DFT results

ZrCl4 adsorbed on bare NiSi(010), in the setting Pnma, whose b is the shortest axis, coverage 0.89 per nm², intact / rev-vdW-DF2 (remark: may include a relaxation of the slab itself; the thin slab distorts; the surface is metastable, as it has a lower form; a bond of the surface opens) / shortest Zr(adsorbate)-Ni(surface) bond length 2.88 Å
ZrCl4 on clean NiAl(110), coverage 1.08 per nm², intact / vdW-DF2 / shortest Zr(adsorbate)-Ni(surface) bond length 2.56 Å